Computed values

Within HSE06//r2SCAN+rVV10, the removal of one surface atom as AlBr3(g) on hydroxylated α-Al2O3(1-102), with 4.1 terminal OH and 4.1 bridging OH per nm², after replacing 5.8 OH per nm² by Br (1.22 nm² cell) (remark: not checked against measurements; a rebuilt layer, which a real surface needn't reach; an upper bound; the starting surface has a lower form) is found to have a ΔE_removal at the most favorable site found, with any ligands drawn from the surface of 3.07 eV.
The removal of one surface atom as NH3(g) on β-Si₃N₄(0001) with 2.7 HF/nm² adsorbed on a surface initially bearing 6.0 F/nm² and 6.0 NH/nm² (lateral cell area of 1.50 nm²) was studied in r2SCAN+rVV10 (remark: not checked against measurements; a rebuilt layer, which a real surface needn't reach; an upper bound), where its ΔE_removal at the most favorable site found, with any ligands drawn from the surface equals 1.19 eV.
Within r2SCAN+rVV10, the removal of one surface atom as SrCl2(g) on tetragonal SrTiO₃(001) (SrO termination), clean at the outset, carrying 14.9 adsorbed HCl per nm² (lateral cell area of 1.21 nm²) (remark: not checked against measurements; a lower structure may exist; a rebuilt layer, which a real surface needn't reach; an upper bound) is found to have a ΔE_removal at the most favorable site found, with any ligands drawn from the surface of 3.91 eV.
The removal of one surface atom as GeCl(g) on Ge(111), with one H on each top Ge atom, after replacing 7.2 H per nm² by Cl (1.25 nm² cell) was studied in HSE06//r2SCAN+rVV10 (remark: not checked against measurements; an upper bound), where its ΔE_removal at the most favorable site found, with any ligands drawn from the surface equals 4.48 eV.
Within r2SCAN+rVV10, the removal of one surface atom as IrH(g) on H/Ir(111) with 11.8 H atoms nm⁻² adsorbed on the originally clean surface (lateral cell area of 0.76 nm²) (remark: not checked against measurements; an upper bound) is found to have a ΔE_removal at the most favorable site found, with any ligands drawn from the surface of 8.22 eV.
The removal of one surface atom as GeH(g) on Si₀.₅Ge₀.₅(100) p(2×2) buckled-dimer surface with 3.3 H atoms nm⁻² adsorbed on the initially clean surface (lateral cell area of 1.23 nm²) was studied in rev-vdW-DF2//r2SCAN+rVV10 (remark: not checked against measurements; an upper bound; one random arrangement of the alloy), where its ΔE_removal at the most favorable site found, with any ligands drawn from the surface equals 5.37 eV.
Within r2SCAN+rVV10, the removal of one surface atom as Ta(g) on TaN(100) slab (cubic polymorph), initially bare, with O surface coverage of 7.8 atoms per square nanometre (lateral cell area of 0.77 nm²) (remark: not checked against measurements; a rebuilt layer, which a real surface needn't reach; an upper bound; r2SCAN+rVV10's magnetism here may be an artefact; the starting surface has a lower form) is found to have a ΔE_removal at the most favorable site found, with any ligands drawn from the surface of 9.91 eV.
Within RPBE//r2SCAN+rVV10, the removal of one surface atom as CCl4(g) on diamond(100)-(2×1), with one H on each dimer atom, after replacing 11.9 H per nm² by Cl (lateral cell area of 1.01 nm²) (remark: not checked against measurements; an upper bound) is found to have a ΔE_removal at the most favorable site found, with any ligands drawn from the surface of 0.28 eV.
The removal of one surface atom as LaF3(g) on reconstructed fluorinated h-La₂O₃(0001) with F, after substitution of 1.7 O nm⁻² by 2 F apiece (lateral cell area of 1.20 nm²) was studied in HSE06//r2SCAN+rVV10 (remark: not checked against measurements; an upper bound), where its ΔE_removal at the most favorable site found, with any ligands drawn from the surface equals 4.22 eV.
The removal of one surface atom as H2O(g) on rearranged form of bare monoclinic ZrO2(001), after adsorbing 8.4 HBr per nm² (1.07 nm² cell) was studied in RPBE//r2SCAN+rVV10 (remark: not checked against measurements; a rebuilt layer, which a real surface needn't reach; an upper bound), where its ΔE_removal at the most favorable site found, with any ligands drawn from the surface equals 0.01 eV.
The removal of one surface atom as CH4(g) on 4H-SiC(0001) slab whose top Si atoms each carry one H, after adsorbing 12.2 H per nm² (lateral cell area of 0.98 nm²) was studied in HSE06//r2SCAN+rVV10 (remark: not checked against measurements; a rebuilt layer, which a real surface needn't reach; an upper bound; on the hexagonally stacked one of this polytype's two terraces), where its ΔE_removal at the most favorable site found, with any ligands drawn from the surface equals 1.60 eV.
Within rev-vdW-DF2//r2SCAN+rVV10, the removal of one surface atom as Si(g) on initially clean Si(100)-p(2×2) with buckled dimers after adsorption of 0.8 S atoms per nm² (lateral cell area of 1.18 nm²) (remark: not checked against measurements; an upper bound) is found to have a ΔE_removal at the most favorable site found, with any ligands drawn from the surface of 4.51 eV.
Within r2SCAN+rVV10, the removal of one surface atom as ZnCl2(g) on initially bare amorphous InGaZnO4, after adsorbing 12.0 HCl per nm² (1.16 nm² cell) (remark: not checked against measurements; a rebuilt layer, which a real surface needn't reach; an upper bound; one patch of a glass that a learned potential made) is found to have a ΔE_removal at the most favorable site found, with any ligands drawn from the surface of 2.20 eV.
Within r2SCAN+rVV10, the removal of one surface atom as Co(g) on initially bare CoSi2(111), ending in a Si-Co-Si trilayer, after adsorbing 0.9 Cl per nm² (1.10 nm² cell) (remark: not checked against measurements; an upper bound) is found to have a ΔE_removal at the most favorable site found, with any ligands drawn from the surface of 6.00 eV.
Within RPBE//r2SCAN+rVV10, the removal of one surface atom as WO2F2(g) on F/O/W(110) (10.6 F nm⁻² adsorbed after ½ ML O in threefold hollows with 2×1 order) (lateral cell area of 1.13 nm²) (remark: not checked against measurements; a rebuilt layer, which a real surface needn't reach; an upper bound) is found to have a ΔE_removal at the most favorable site found, with any ligands drawn from the surface of 2.36 eV.
The removal of one surface atom as TiBr(g) on C54-TiSi₂(001), restructured from the clean surface, after adsorbing 3.8 Br per nm² (lateral cell area of 1.57 nm²) was studied in r2SCAN+rVV10 (remark: not checked against measurements; a rebuilt layer, which a real surface needn't reach; an upper bound), where its ΔE_removal at the most favorable site found, with any ligands drawn from the surface equals 5.94 eV.
Within RPBE//r2SCAN+rVV10, the removal of one surface atom as SiCl4(g) on α-quartz SiO2(10-10) with 7.6 vicinal silanols per nm², after replacing 5.3 OH per nm² by Cl (1.31 nm² cell) (remark: not checked against measurements; an upper bound) is found to have a ΔE_removal at the most favorable site found, with any ligands drawn from the surface of 5.11 eV.
The removal of one surface atom as GaBr3(g) on GaN(0001), with NH2 on three in four of the top Ga atoms and NH3 on the rest, after replacing 8.6 NH2 per nm² by Br (1.05 nm² cell) was studied in RPBE//r2SCAN+rVV10 (remark: not checked against measurements; a rebuilt layer, which a real surface needn't reach; an upper bound; the polar slab has an unscreened field), where its ΔE_removal at the most favorable site found, with any ligands drawn from the surface equals 0.00 eV.
The removal of one surface atom as RuBr3(g) on Br/Ru(101̄0) with 8.7 Br atoms nm⁻² adsorbed on the originally clean surface (lateral cell area of 0.92 nm²) was studied in RPBE//r2SCAN+rVV10 (remark: not checked against measurements; an upper bound; r2SCAN+rVV10's magnetism here may be an artefact), where its ΔE_removal at the most favorable site found, with any ligands drawn from the surface equals 4.44 eV.
Within r2SCAN+rVV10, the removal of one surface atom as SnBr4(g) on HBr/SnO₂(110) (rutile, 4.7 molecules nm⁻² adsorbed on the clean surface) (lateral cell area of 1.29 nm²) (remark: not checked against measurements; an upper bound; sensitive to the slab's thickness) is found to have a ΔE_removal at the most favorable site found, with any ligands drawn from the surface of 5.62 eV.
The removal of one surface atom as H2O(g) on initially bare monoclinic WO₃ (001) surface at a HBr coverage of 1.8 nm⁻² (lateral cell area of 1.08 nm²) was studied in r2SCAN+rVV10 (remark: not checked against measurements; an upper bound), where its ΔE_removal at the most favorable site found, with any ligands drawn from the surface equals 1.42 eV.
Within r2SCAN+rVV10, the removal of one surface atom as H2O(g) on amorphous Si₂N₂O surface carrying 1.7 NH₂, 3.4 OH and 3.4 NH per nm², with 5.1 HCl per nm² adsorbed (lateral cell area of 1.18 nm²) (remark: not checked against measurements; a rebuilt layer, which a real surface needn't reach; an upper bound; one patch of a glass that a learned potential made; the starting surface has a lower form) is found to have a ΔE_removal at the most favorable site found, with any ligands drawn from the surface of 2.14 eV.
Within r2SCAN+rVV10, the removal of one surface atom as InF3(g) on F-covered InP(110) at a coverage of 20.4 F atoms/nm², starting from the clean surface (lateral cell area of 1.47 nm²) (remark: not checked against measurements; a rebuilt layer, which a real surface needn't reach; an upper bound) is found to have a ΔE_removal at the most favorable site found, with any ligands drawn from the surface of 4.04 eV.
Within RPBE//r2SCAN+rVV10, the removal of one surface atom as MoBr4(g) on Br/Mo(100) with 7.6 Br atoms nm⁻² adsorbed on the originally clean surface (lateral cell area of 0.79 nm²) (remark: not checked against measurements; an upper bound; r2SCAN+rVV10's magnetism here may be an artefact) is found to have a ΔE_removal at the most favorable site found, with any ligands drawn from the surface of 5.53 eV.